Simulation summary

- hexagonal Na3Sb (P63/mmc): PBEsol lowest Γ-point phonon frequency excluding acoustic modes (imaginary reported as negative) 46.04 cm^-1
- monoclinic HNaO, +1.5% biaxial strain in the (010) plane: PBEsol lowest Γ-point phonon frequency excluding acoustic modes (imaginary reported as negative) -346.6 cm^-1, average high-frequency dielectric constant 2.426, isotropically averaged refractive index n(λ → ∞) 1.558; vs measured: unstrained HNaO (orthorhombic, Cmcm): refractive index 1.47 (at 589 nm, middle principal value)
- wurtzite Si0.5Ge0.5: PBE lowest Γ-point phonon frequency excluding acoustic modes (imaginary reported as negative) 71.56 cm^-1
- monoclinic HfO8Ru2Ti (P2/m): PET-MAD-S 1.6 (machine-learned potential) lowest Γ-point phonon frequency excluding acoustic modes (imaginary reported as negative) -142.0 cm^-1
- trigonal AgAlCu (P3m1), at 9 GPa: r2SCAN lowest Γ-point phonon frequency excluding acoustic modes (imaginary reported as negative) 89.99 cm^-1
- hexagonal CdCo6Ge6 (P6/mmm): MACE-MPA-0 (machine-learned potential) lowest Γ-point phonon frequency excluding acoustic modes (imaginary reported as negative) -47.84 cm^-1
- GeSi5 (I-4m2), at 1 GPa: PET-OMAD-S (machine-learned potential) lowest Γ-point phonon frequency excluding acoustic modes (imaginary reported as negative) 103.8 cm^-1
- In2GaAlSb4 (P3m1), +2.4% biaxial strain in the (0001) plane: r2SCAN lowest Γ-point phonon frequency excluding acoustic modes (imaginary reported as negative) 29.60 cm^-1